β-Ga2O3, Co atom occupying a Ga lattice site (Co_Ga), charge +1, spin 1/2, on the Ga site with 6 O at a mean 2.00 Å, about Cs symmetry, nucleus: Ga with 6 O at 1.92 to 2.13 Å, 3.09 Å from the atom with the most spin, mean of 2 alike
functional: DD-PBE0 on HSE06 geometries
remark: the isotropic part lacks core polarization
isotropic ⁶⁹Ga hyperfine coupling a: 10.1 MHz
axial ⁶⁹Ga hyperfine coupling b (A∥ = a + 2b): 1.06 MHz

wurtzite GaN in P63mc, interstitial Ti, charge +3, spin 1/2, about Cs symmetry, nucleus: Ga with 4 N at 1.91 to 2.01 Å, 2.81 Å from the atom with the most spin
functional: r2SCAN on HSE06 geometries
remark: the isotropic part lacks core polarization; in a test radical the isotropic part was over 25% off the all-electron value
isotropic ⁶⁹Ga hyperfine coupling a: 39.0 MHz
axial ⁶⁹Ga hyperfine coupling b (A∥ = a + 2b): 1.47 MHz

InGaZnO4 in P2/m, Fe on Ga's site, Ga and Zn ordered in rows, charge 0, spin 5/2, about Cs symmetry, nucleus: Ga with 5 O at 1.87 to 2.17 Å, 3.31 Å from the atom with the most spin, mean of 2 alike
functional: HSE06
remark: the isotropic part lacks core polarization
isotropic ⁶⁹Ga hyperfine coupling a: 6.81 MHz
axial ⁶⁹Ga hyperfine coupling b (A∥ = a + 2b): 0.77 MHz